First-principles data

Sr2AlO4 (space group #139); SevenNet-0 (machine-learned potential); lowest Γ-point phonon frequency excluding acoustic modes (imaginary reported as negative) 108.7 cm^-1
AcAg2BS4 (space group #23); PET-OMat-S (machine-learned potential); lowest Γ-point phonon frequency excluding acoustic modes (imaginary reported as negative) 17.98 cm^-1
Ni2AgAl3 (space group Cmmm); DFT (LDA); lowest Γ-point phonon frequency excluding acoustic modes (imaginary reported as negative) 64.53 cm^-1
ScMoV4 (space group #216), constrained to the ScMoCr4 lattice; PET-OMat-S (machine-learned potential); lowest Γ-point phonon frequency excluding acoustic modes (imaginary reported as negative) 162.4 cm^-1